First-principles data

α-cristobalite SiO2(101) surface with 4.9 single silanol groups per nm², C atom (in C6H17HfN2O; bonded to 2 H, N and C; one of 2 alike) of the adsorbed product of the step O-Hf(NEtMe)3* + H2O → O-Hf(NEtMe)2(OH)* + HNEtMe (earlier: Hf(NEtMe)4 binds at O-H and loses NEtMe as HNEtMe), coverage = 0.61/nm2 by r2SCAN+rVV10 (remark: the product may have lower forms) -> bond length d(C-H) 1.10 Å, bond length d(C-N) 1.46 Å, interatomic distance between bonded C atoms 1.53 Å, vertical position with respect to the top non-H surface atom prior to adsorption 2.0 Å
bare Ru(0001), C atom (bonded to H, N and C, and to Ru of the surface; one of 2 alike) of intact adsorbed pyridine, coverage 0.99 per nm² by r2SCAN+rVV10 -> bond length d(C-H) 1.09 Å, bond length d(C-N) 1.38 Å, interatomic distance between bonded C atoms 1.43 Å, r(C_ads–Ru_surf) 2.48 Å, vertical position with respect to the top non-H surface atom prior to adsorption 2.1 Å
adsorbate-free Mo (110) facet, C atom (in C4H4S; bonded to H, C and S, and to Mo of the surface) of reacted thiophene (rearranged), coverage = 0.89/nm2 by r2SCAN+rVV10 (remark: other products may be lower) -> bond length d(C-H) 1.09 Å, interatomic distance between bonded C atoms 1.43 Å, bond length d(C-S) 1.79 Å, r(C_ads–Mo_surf) 2.20 Å, vertical position with respect to the top non-H surface atom prior to adsorption 2.3 Å